DFT results

Crystal, System, Functional, Remark, Result
amorphous indium gallium zinc oxide with an atomic ratio of In:Ga:Zn = 3:1:1, "O atom (bonded to 2 In and 1 Zn; 3.08 Å from the defect) at an O vacancy with one H 2.8 Å away (charge -1; as H on metal; the missing O was bonded to 3 In and 1 Ga; the metals nearest to the vacant site are Ga at 1.4 Å, In at 2.0 Å, In at 2.5 Å, In at 3.6 Å and Ga at 3.9 Å)", r²SCAN, "such values missed their lab check; a learned potential made the glass; metals trap two of the electrons, and in HSE06 such forms are almost never as stable as charge +1", quadrupole coupling C_Q of ¹⁷O 4.90 MHz; field-gradient asymmetry η 0.56
amorphous indium gallium oxide with an atomic In:Ga ratio of 2:1, "O atom (bonded to 2 In and 1 Ga; 3.87 Å from the defect) at an O vacancy (charge 0; the missing O was bonded to 4 In; nearest metals In at 1.7 Å, In at 1.9 Å, In at 2.3 Å, In at 2.4 Å and Ga at 3.5 Å)", LAK on r2SCAN geometries, such values missed their lab check; a learned potential made the glass; it may ionize in a larger cell, quadrupole coupling C_Q of ¹⁷O 5.19 MHz
amorphous indium gallium zinc oxide with an atomic ratio of In:Ga:Zn = 1:2:1, "O atom (bonded to 1 Ga and 2 Zn; 3.48 Å from the defect) at interstitial H (charge -1; as H on metal; nearest metals Zn at 1.6 Å, Ga at 1.8 Å, Ga at 2.6 Å, Ga at 3.2 Å and In at 3.2 Å)", r²SCAN, such values missed their lab check; a learned potential made the glass; usually not the lowest form at this charge; includes a lasting rearrangement of the glass, quadrupole coupling C_Q of ¹⁷O 4.39 MHz; field-gradient asymmetry η 0.70
reduced-density amorphous InGaZnO4 (ρ = 5.53 g cm⁻³), "O atom (bonded to 1 In, 1 Ga and 2 Zn; 3.28 Å from the defect) at an O vacancy with one H 2.7 Å away (charge -1; as H on metal; the missing O was bonded to 2 In and 1 Zn; the metals nearest to the vacant site are Zn at 1.7 Å, In at 1.7 Å, In at 2.3 Å, Zn at 3.2 Å and In at 3.3 Å)", HSE06 on r2SCAN geometries, "such values missed their lab check; a learned potential made the glass; metals trap two of the electrons, and in HSE06 such forms are almost never as stable as charge +1", quadrupole coupling C_Q of ¹⁷O 2.45 MHz
amorphous indium gallium zinc oxide with an atomic ratio of In:Ga:Zn = 2:1:3, "O atom (bonded to 4 In; 2.99 Å from the defect) at interstitial H (charge +1; as a hydroxyl; nearest metals Zn at 2.5 Å, Zn at 2.5 Å, Zn at 2.6 Å, In at 2.7 Å and In at 3.2 Å)", LAK on r2SCAN geometries, such values missed their lab check; a learned potential made the glass; includes a lasting rearrangement of the glass, quadrupole coupling C_Q of ¹⁷O 2.48 MHz
amorphous indium gallium zinc oxide with an atomic ratio of In:Ga:Zn = 3:2:1, "O atom (bonded to 3 In and 1 Zn; 3.96 Å from the defect) at interstitial H (charge -1; as a hydroxyl; nearest metals Ga at 2.3 Å, Zn at 2.6 Å, In at 2.7 Å, Ga at 2.7 Å and Ga at 3.0 Å)", HSE06 on r2SCAN geometries, "such values missed their lab check; a learned potential made the glass; it may ionize in a larger cell; metals trap two of the electrons, and in HSE06 such forms are almost never as stable as charge +1; the sign means little, as η is near 1", quadrupole coupling C_Q of ¹⁷O 2.51 MHz
amorphous indium zinc oxide with an atomic In:Zn ratio of 2:1, "O atom (bonded to 3 In and 1 Zn; 3.77 Å from the defect) at an O vacancy holding one H (charge -1; as H on metal; the missing O was bonded to 2 In and 1 Zn; nearest metals In at 1.4 Å, In at 2.0 Å, Zn at 3.1 Å, Zn at 3.2 Å and In at 3.7 Å)", r²SCAN, "such values missed their lab check; a learned potential made the glass; metals trap two of the electrons, and in HSE06 such forms are almost never as stable as charge +1; includes a lasting rearrangement of the glass; the sign means little, as η is near 1", quadrupole coupling C_Q of ¹⁷O 3.30 MHz; field-gradient asymmetry η 0.95
amorphous indium zinc oxide with an atomic In:Zn ratio of 1:1, "O atom (bonded to 3 In and 1 Zn; 3.32 Å from the defect) at interstitial H (charge +1; as a hydroxyl; nearest metals In at 2.6 Å, In at 2.7 Å, In at 2.7 Å, In at 2.8 Å and In at 2.9 Å)", r²SCAN, such values missed their lab check; a learned potential made the glass, quadrupole coupling C_Q of ¹⁷O -2.00 MHz; field-gradient asymmetry η 0.18
amorphous In-Ga oxide (In:Ga = 1:5), "O atom (bonded to 1 In and 2 Ga at 1.83 to 2.15 Å), defect-free, quenched sample 6", r2SCAN with semicore states, such values missed their lab check; a learned potential made the glass, quadrupole coupling C_Q of ¹⁷O 5.27 MHz
amorphous indium zinc oxide with an atomic In:Zn ratio of 5:1, "O atom (bonded to 4 In; 3.59 Å from the defect) at an O vacancy holding two H (charge +2; as one H on metal and a hydroxyl; the missing O was bonded to 3 In; nearest metals In at 1.9 Å, In at 2.2 Å, In at 2.7 Å, In at 3.1 Å and In at 3.3 Å)", HSE06 on r2SCAN geometries, such values missed their lab check; a learned potential made the glass, quadrupole coupling C_Q of ¹⁷O 3.41 MHz
amorphous indium gallium oxide with an atomic In:Ga ratio of 3:1, "O atom (bonded to 2 In and 1 Ga; to 1 In and 2 Ga without the defect; 2.55 Å from the defect) at interstitial H (charge +1; as a hydroxyl; nearest metals Ga at 2.5 Å, In at 2.5 Å, Ga at 2.7 Å, In at 2.7 Å and Ga at 3.0 Å)", LAK on r2SCAN geometries, such values missed their lab check; a learned potential made the glass; includes a lasting rearrangement of the glass, quadrupole coupling C_Q of ¹⁷O 5.08 MHz
amorphous Ga-Zn oxide (Ga:Zn = 1:1), "O atom (bonded to 3 Ga; 3.13 Å from the defect) at an O vacancy (charge +2; the missing O was bonded to 2 Ga and 1 Zn; nearest metals Ga at 1.7 Å, Ga at 2.0 Å, Zn at 2.3 Å, Ga at 2.6 Å and Ga at 2.7 Å)", HSE06 on r2SCAN geometries, such values missed their lab check; a learned potential made the glass, quadrupole coupling C_Q of ¹⁷O 6.33 MHz
amorphous Ga-Zn oxide (Ga:Zn = 2:1), "O atom (bonded to 2 Ga and 1 Zn; 3.68 Å from the defect) at an O vacancy (charge +2; the missing O was bonded to 2 Ga and 1 Zn; nearest metals Zn at 1.9 Å, Ga at 1.9 Å, Ga at 3.0 Å, Zn at 3.3 Å and Ga at 3.5 Å)", r²SCAN, such values missed their lab check; a learned potential made the glass, quadrupole coupling C_Q of ¹⁷O 5.40 MHz; field-gradient asymmetry η 0.67
amorphous indium gallium zinc oxide with an atomic ratio of In:Ga:Zn = 2:1:2, "O atom (bonded to 2 In, 1 Ga and 1 Zn; 2.86 Å from the defect) at an O vacancy holding one H (charge +1; as H on metal; the missing O was bonded to 2 Ga and 1 Zn; nearest metals Ga at 1.7 Å, Zn at 2.1 Å, Ga at 2.8 Å, Zn at 2.9 Å and In at 3.4 Å)", HSE06 on r2SCAN geometries, such values missed their lab check; a learned potential made the glass; includes a lasting rearrangement of the glass, quadrupole coupling C_Q of ¹⁷O 3.10 MHz
amorphous indium zinc oxide with an atomic In:Zn ratio of 1:2, "O atom (bonded to 1 In and 3 Zn; 2.94 Å from the defect) at an O vacancy holding one H (charge +1; as H on metal; the missing O was bonded to 1 In and 3 Zn; nearest metals Zn at 1.7 Å, Zn at 2.0 Å, Zn at 2.3 Å, In at 2.8 Å and In at 3.1 Å)", LAK on r2SCAN geometries, such values missed their lab check; a learned potential made the glass; includes a lasting rearrangement of the glass, quadrupole coupling C_Q of ¹⁷O -1.53 MHz
amorphous gallium zinc oxide with an atomic Ga:Zn ratio of 5:1, "O atom (bonded to 3 Ga at 1.85 to 2.05 Å), pristine, quenched model 5", LAK on r2SCAN geometries, such values missed their lab check; a learned potential made the glass, quadrupole coupling C_Q of ¹⁷O 5.48 MHz